First-principles data

PtSSe (Se-Pt-S from the top) on GaS in the AbbA AcB stacking, sites lettered from the bottom, anions in capitals, strained to a common lattice by HSE06-D3(BJ) on r2SCAN+rVV10 geometries (remark: not checked against measurements; sensitive to the layer spacing, which this method didn't relax) => stacking energy relative to AbbA BaC 113.55 meV per unit cell